crystal  space group  system  functional  remark  result
ZrSi2  Cmcm  Cl migration by the interstitial mechanism, at rest Cl takes a site of Si and pushes that atom out  r2SCAN+rVV10 on rescaled r2SCAN geometries  not checked against measurements; reaching this path from the most stable site may cost more  Em in the (010) plane (w/o ZPE) 1.26 eV; ZPE-corrected (010) in-plane migration barrier (ZPE from r2SCAN) 1.25 eV
titanium disilicide  Cmcm  S_i diffusion, via a kick-out step in which S replaces a lattice Si atom  r2SCAN meta-GGA  not checked against measurements; an unconverged hop may be higher  Em in the (010) plane (w/o ZPE) 0.84 eV; energy barrier to diffusion parallel to the (010) plane including zero-point vibrational energy 0.81 eV